DFT results

Task: estimate the DFT-r2SCAN result for AuLa2CaSr (P4/mmm, No. 123) (cell parameters taken from SrCaLa2Rh).
Answer: DOS near EF (about ±0.2 eV) 1.306 states/eV per atom, directionally averaged bare plasma frequency 3.055 eV, bare in-plane plasma frequency ωp,ab 3.147 eV, c-axis Drude plasma frequency 2.861 eV, orientationally averaged ρλ figure of merit 18.68 10⁻¹⁶ Ω m² and ρλ figure of merit for basal-plane transport 18.47 10⁻¹⁶ Ω m²

Q: What does r2SCAN+SOC give for AlPdCaSi2 (I-4m2, No. 119)?
A: The DOS near EF (about ±0.2 eV) is 0.208 states/eV per atom.

Q: What does r2SCAN+SOC give for Ga3ZnPt2Mg3 (P-62m, No. 189)?
A: The DOS near EF (about ±0.2 eV) is 0.266 states/eV per atom.

Q: What does rSCAN give for HfVW2 (F-43m) (on the lattice of NbVW2)?
A: The DOS near EF (about ±0.2 eV) is 1.126 states/eV per atom and the average vF is 5.033 10⁵ m/s.

Q: What does DFT-PBEsol give for GeVCSn (Cc) (at 5 GPa)?
A: The DOS near EF (about ±0.2 eV) is 0.474 states/eV per atom.

Q: What does DFT-r2SCAN give for ScSe (scandium monoselenide) (F-43m, No. 216)?
A: The DOS near EF (about ±0.2 eV) is 0.610 states/eV per atom, the average vF is 4.449 10⁵ m/s, the directionally averaged bare plasma frequency is 3.485 eV, the orientationally averaged ρλ figure of merit is 18.62 10⁻¹⁶ Ω m² and the total energy with respect to the P63/mmc structure is 366.0 meV/atom.

Q: What does BEEF-vdW give for AuWTi2 (Ama2, No. 40) (remark: doubtful: the average over energy may be far from the value at the Fermi level itself, and can even change the other way)?
A: The DOS near EF (about ±0.2 eV) is 0.786 states/eV per atom.

Task: estimate the DFT-PBEsol result for VTiC2 (P63/mmc, No. 194).
Answer: DOS near EF (about ±0.2 eV) 0.670 states/eV per atom, Hill shear modulus 141.5 GPa, polycrystalline Young's modulus (Hill) 366.0 GPa, elastic tensor component C11 528.0 GPa, elastic tensor component C12 148.3 GPa and elastic tensor component C13 210.2 GPa